Computed values

r2SCAN predicts that the (100) surface of Hf2Ir [I4/mmm] (6.5 Å film) has a N(E) within ~0.2 eV of E_F of 0.987 states/eV per atom. PBEsol predicts that a (110)-oriented CsCl-type TiRu surface (8.6 Å thick film) has a N(E) within ~0.2 eV of E_F of 0.706 states/eV per atom.